crystal  system  theory  remark  result
amorphous In-Ga oxide (In:Ga = 1:5)  Ga atom (with a share of the trapped electrons; neighbours O at 1.90, 1.95 and 2.04 Å; nearest metal In at 2.66 Å; 2.61 Å from the defect) at interstitial H (charge -1; as a hydroxyl; nearest metals Ga at 2.4 Å, Ga at 2.6 Å, Ga at 2.7 Å, Ga at 2.7 Å and Ga at 2.8 Å)  HSE06 on r²SCAN geometries  such values missed their lab check; a learned potential made the glass; metals trap two of the electrons, and in HSE06 such forms are almost never as stable as charge +1  ⁷¹Ga quadrupole coupling C_Q (eQV_zz/h) -36.6 MHz; ηQ 0.35
ruthenium (10-10) surface, bare before adsorption, with 13.1 × 10¹⁴ Br atoms/cm² adsorbed  removal of one surface atom as RuBr4(g), 0.92 nm² cell  RPBE//r²SCAN+rVV10  not checked against measurements; a rebuilt layer, which a real surface needn't reach; an upper bound; its electronic state is in doubt; r2SCAN+rVV10's magnetism here may be an artefact  minimum removal energy over the sites sampled, any ligands coming from the surface -1.04 eV
second transition state in the aqueous cleavage of the Si-O bond of Si(CH2SiH3)(OH)2-OSiH3 (a cluster model of a low-k film or a silane's monolayer) by water (helped by H3PO4)  3 further explicit waters, etchant at 1 mol/L, associative path; at this point: Si-O breaks and H transfer  ωB97M-V/SMD//B3LYP-D4  -  Si-O Wiberg bond order (bond to the leaving group) 0.34; IAO partial charge of the central Si 1.78 e; IAO partial charge of the leaving oxygen atom -0.84 e
inward P diffusion step at the NiSi(111) surface terminated by Ni and Si  axes b < a < c, 1.3 P atoms/nm², from its most stable site on the surface to that up to 2.15 Å deep  r²SCAN+rVV10 on rescaled rev-vdW-DF2 geometries  not checked against measurements; the saddle leads to a state with a displaced host atom  effective barrier for the overall process, ZPE not included 3.65 eV